Simulation summary

r2SCAN+rVV10 gives triclinic Sn2BiRbCl8 (P-1, #2) a theoretical direct gap E_g^dir of 3.15 eV and a theoretical band gap with SOC of 2.13 eV.
r2SCAN+rVV10 gives orthorhombic SrSb2Te4 (Cmcm, #63) a theoretical direct gap E_g^dir of 0.33 eV and a theoretical band gap with SOC of 0.00 eV.
HSE06 hybrid DFT predicts that triclinic C13H14Cl2SiZr (P-1, #2) has a theoretical direct gap E_g^dir of 3.71 eV and a theoretical band gap with SOC of 3.70 eV.
GW (G0W0@r2SCAN) gives B2 BaTe a theoretical direct gap E_g^dir of 2.22 eV, a quasiparticle renormalization factor Z at the VBM of 0.78, a QP weight at the CBM of 0.80, a theoretical band gap with SOC of 1.92 eV and a theoretical minimum direct band gap with spin-orbit coupling of 2.05 eV.